DFT results

| Formula | Symmetry | System | Method | Result | expt. |
|---|---|---|---|---|---|
| tetragonal WO3 | P4/ncc | - | revPBE | calculated VBM–CBM gap 1.0 eV | WO3 (P21/c): band gap = 2.7 eV |
| Ga6P5As | P3m1 | +6.75% shear strain between [0001] and [1-100] | r2SCAN | mean NN distance 2.358 Å; shortest center-to-vertex distance in the Ga coordination polyhedron 2.351 Å; longest center-to-vertex distance in the Ga coordination polyhedron 2.455 Å | - |
| Sn$_2$Ni$_2$ZrHf | R3m | - | rev-vdW-DF2 | calculated minimum direct energy gap 0.905 eV | - |
| Fe$_3$Mn | P4/mmm | - | LAK | near-Fermi-level density of states (DOS, window half-width ≈ 0.2 eV) 0.659 states/eV per atom; mean Fermi velocity ⟨v$_F$⟩ 4.002 10⁵ m/s; spin polarisation near the Fermi level -64.06 %; maximum spin magnetic moment on a single atom 3.236 μ_B | - |